{"formula": "tetragonal Mg2Ag9In", "sg": "P4/mmm", "xc": "r²SCAN", "resistivity times mean free path along worst axis [×10⁻¹⁶ Ω m²]": 13.3}